Simulation summary

formula & symmetry & theory & remark & result \\
\hline
SrCaTc2O6 & Pmc21 & a study of an altermagnet's splitting in HSE06 (with r2SCAN's k-mesh correction) & from a coarse k-mesh & mean altermagnetic spin-splitting energy calculated with the HSE06 hybrid functional 0.017 eV \\
Na2BiRuO6 & R-3, no. 148 & DFT (r2SCAN) & - & energy above the lowest-energy combination of other phases 37 meV per atom \\